Si4Ge3C [P3m1] by rev-vdW-DF2 (remark: doubtful: it includes the strain energy of another functional's geometry) => ΔE_mix vs. P63mc SiC and P63mc SiGe 328.4 meV atom⁻¹